| Compound | Space group | System | Theory | ¹³C hyperfine tensor eigenvalue with the smallest absolute value [MHz] | A(¹³C) principal value (second largest in magnitude) [MHz] | A(¹³C) principal value (largest in magnitude) [MHz] | Core spin-polarisation contribution to the ¹³C Fermi contact term [MHz] |
|---|---|---|---|---|---|---|---|
| 3C-SiC | - | B–N defect pair (B_C–N_C), 3C polytype, charge +1, spin 1/2, about Cs symmetry, nucleus: C with 4 Si at 1.89 to 1.90 Å, 3.07 Å from the atom with the most spin, mean of 2 alike | HSE06 hybrid DFT | 8.65 | 8.73 | 35.8 | -9.96 |
| C | Fd-3m, No. 227 | substitutional Hf dopant, charge +1, spin 1/2, about Cs symmetry, nucleus: C with 3 C at 1.46 to 1.53 Å and 1 Hf at 1.89 Å, with the most spin, mean of 2 alike | HSE06 hybrid DFT | 4.15 | 4.47 | 105 | -39.9 |